Simulation summary

Task: estimate the LAK + a Boltzmann-Landauer line model result for a polycrystalline CsCl-type RhAl interconnect line with a 0.5 nm nonconducting liner (trench twice as deep as wide, 295 K, diffuse walls, grains as long as the conductor is wide) (remark: not checked against measurements; some of the line model's inputs missed their lab checks; the grain boundaries' resistance may not be converged).
Answer: resistance per length (8 nm wide trench) 8150 Ω/μm, resistance per length (10 nm wide trench) 4000 Ω/μm, resistance per length (15 nm wide trench) 1140 Ω/μm, resistance per length (20 nm wide trench) 483 Ω/μm and resistance per length (50 nm wide trench) 34.9 Ω/μm

Task: estimate the r2SCAN + a Boltzmann-Landauer line model result for a polycrystalline CsCl-type IrAl interconnect line with a 2 nm nonconducting liner (trench twice as deep as wide, 295 K, diffuse walls, grains as long as the conductor is wide) (remark: not checked against measurements; some of the line model's inputs missed their lab checks; the functionals differ widely on the bulk resistivity; the grain boundaries' resistance may not be converged).
Answer: resistance per length (10 nm wide trench) 15900 Ω/μm, resistance per length (15 nm wide trench) 3140 Ω/μm, resistance per length (20 nm wide trench) 1130 Ω/μm and resistance per length (50 nm wide trench) 59.1 Ω/μm

Q: What does r2SCAN + a Boltzmann-Landauer line model give for a polycrystalline C11b WSi2 interconnect line with a 1 nm nonconducting liner (trench twice as deep as wide, 295 K, diffuse walls, grain length a third of the conductor's width) (remark: not checked against measurements; some of the line model's inputs missed their lab checks; the grain boundaries' resistance may depend on the cell; the grain boundaries' resistance may not be converged; another form of a grain boundary would change it)?
A: The resistance per length (12 nm wide trench) is 25900 Ω/μm.

Task: estimate the r2SCAN + a Boltzmann-Landauer line model result for a polycrystalline NiAl (CsCl structure) interconnect line with a 1 nm insulating liner (trench twice as deep as wide, 295 K, diffuse walls, grain length three times the conductor's width) (remark: not checked against measurements; some of the line model's inputs missed their lab checks; the grain boundaries' resistance may not be converged; the grain boundaries' resistance may depend on the cell).
Answer: resistance per length (12 nm wide trench) 594 Ω/μm

Q: What does LAK + a Boltzmann-Landauer line model give for a polycrystalline fcc Rh conductor line with an insulating liner 0.5 nm thick (aspect ratio of 2, T = 295 K, totally diffuse walls, grain length matching line width) (remark: not checked against measurements; some of the line model's inputs missed their lab checks; the functionals differ widely on the bulk resistivity)?
A: The resistance per length (8 nm wide trench) is 1380 Ω/μm, the resistance per length (10 nm wide trench) is 737 Ω/μm, the resistance per length (15 nm wide trench) is 251 Ω/μm, the resistance per length (20 nm wide trench) is 122 Ω/μm and the resistance per length (50 nm wide trench) is 14.6 Ω/μm.

Task: estimate the PBEsol + a Boltzmann-Landauer line model result for a polycrystalline hcp Ru interconnect line with no liner (trench twice as deep as wide, 295 K, diffuse walls, grains as long as the conductor is wide) (remark: not checked against measurements; some of the line model's inputs missed their lab checks; the grain boundaries' resistance may not be converged).
Answer: resistance per length (8 nm wide trench) 1520 Ω/μm, resistance per length (10 nm wide trench) 838 Ω/μm, resistance per length (15 nm wide trench) 292 Ω/μm, resistance per length (20 nm wide trench) 142 Ω/μm and resistance per length (50 nm wide trench) 16.2 Ω/μm

Task: estimate the r2SCAN + a Boltzmann-Landauer line model result for a polycrystalline fcc Cu interconnect line with no liner (trench twice as deep as wide, 295 K, diffuse walls, grains as long as the conductor is wide) (remark: not checked against measurements; some of the line model's inputs missed their lab checks; the grain boundaries' resistance may not be converged; the grain boundaries' resistance may depend on the cell).
Answer: resistance per length (8 nm wide trench) 779 Ω/μm, resistance per length (10 nm wide trench) 416 Ω/μm, resistance per length (15 nm wide trench) 135 Ω/μm, resistance per length (20 nm wide trench) 62.1 Ω/μm and resistance per length (50 nm wide trench) 5.89 Ω/μm

Q: What does PBEsol + a Boltzmann-Landauer line model give for a polycrystalline fcc Ag conductor line with an insulating liner 2 nm thick (aspect ratio of 2, T = 295 K, totally diffuse walls, grain length matching line width) (remark: not checked against measurements; some of the line model's inputs missed their lab checks; the grain boundaries' resistance may not be converged; the grain boundaries' resistance may depend on the cell)?
A: The resistance per length (10 nm wide trench) is 1250 Ω/μm, the resistance per length (15 nm wide trench) is 273 Ω/μm, the resistance per length (20 nm wide trench) is 105 Ω/μm and the resistance per length (50 nm wide trench) is 7.26 Ω/μm.

Q: What does r2SCAN + a Boltzmann-Landauer line model give for a polycrystalline C54 TiSi2 interconnect line with no liner (aspect ratio of 2, T = 295 K, totally diffuse walls, grain length matching line width) (remark: not checked against measurements; some of the line model's inputs missed their lab checks)?
A: The resistance per length (8 nm wide trench) is 3760 Ω/μm, the resistance per length (10 nm wide trench) is 2030 Ω/μm, the resistance per length (15 nm wide trench) is 682 Ω/μm, the resistance per length (20 nm wide trench) is 321 Ω/μm and the resistance per length (50 nm wide trench) is 33.6 Ω/μm.

Q: What does r2SCAN + a Boltzmann-Landauer line model give for a polycrystalline fluorite NiSi2 interconnect line with no liner (aspect ratio of 2, T = 295 K, totally diffuse walls, grain length matching line width) (remark: not checked against measurements; some of the line model's inputs missed their lab checks; the grain boundaries' resistance may not be converged)?
A: The resistance per length (8 nm wide trench) is 5790 Ω/μm, the resistance per length (10 nm wide trench) is 3080 Ω/μm, the resistance per length (15 nm wide trench) is 995 Ω/μm, the resistance per length (20 nm wide trench) is 455 Ω/μm and the resistance per length (50 nm wide trench) is 42.6 Ω/μm.

Task: estimate the LAK + a Boltzmann-Landauer line model result for a polycrystalline fcc Al conductor line with an insulating liner 2 nm thick (aspect ratio of 2, T = 295 K, totally diffuse walls, grain length matching line width) (remark: not checked against measurements; some of the line model's inputs missed their lab checks).
Answer: resistance per length (10 nm wide trench) 1350 Ω/μm, resistance per length (15 nm wide trench) 297 Ω/μm, resistance per length (20 nm wide trench) 115 Ω/μm and resistance per length (50 nm wide trench) 8.51 Ω/μm

Task: estimate the PBEsol with spin–orbit coupling + a Boltzmann-Landauer line model result for a polycrystalline fcc Ir interconnect line with a 1 nm nonconducting liner (trench twice as deep as wide, 295 K, diffuse walls, grain length a third of the conductor's width) (remark: not checked against measurements; some of the line model's inputs missed their lab checks).
Answer: resistance per length (12 nm wide trench) 1150 Ω/μm

Task: estimate the r2SCAN + a Boltzmann-Landauer line model result for a polycrystalline bcc W interconnect line with a 0.5 nm nonconducting liner (aspect ratio of 2, T = 295 K, totally diffuse walls, grain length matching line width) (remark: not checked against measurements; some of the line model's inputs missed their lab checks).
Answer: resistance per length (8 nm wide trench) 3280 Ω/μm, resistance per length (10 nm wide trench) 1640 Ω/μm, resistance per length (15 nm wide trench) 492 Ω/μm, resistance per length (20 nm wide trench) 217 Ω/μm and resistance per length (50 nm wide trench) 19.0 Ω/μm

Q: What does PBEsol + a Boltzmann-Landauer line model give for a polycrystalline NiSi (MnP structure) interconnect line with a 1 nm insulating liner (trench twice as deep as wide, 295 K, diffuse walls, no grain boundaries) (remark: not checked against measurements; some of the line model's inputs missed their lab checks)?
A: The resistance per length (12 nm wide trench) is 763 Ω/μm.

Q: What does r2SCAN + a Boltzmann-Landauer line model give for a polycrystalline fluorite CoSi2 interconnect line with a 0.5 nm nonconducting liner (aspect ratio of 2, T = 295 K, totally diffuse walls, grain length matching line width) (remark: not checked against measurements; some of the line model's inputs missed their lab checks; the grain boundaries' resistance may not be converged; a grain boundary is taken without spin, though a magnetic state lies lower; the grain boundaries' resistance may depend on the cell)?
A: The resistance per length (8 nm wide trench) is 4760 Ω/μm, the resistance per length (10 nm wide trench) is 2400 Ω/μm, the resistance per length (15 nm wide trench) is 729 Ω/μm, the resistance per length (20 nm wide trench) is 326 Ω/μm and the resistance per length (50 nm wide trench) is 30.3 Ω/μm.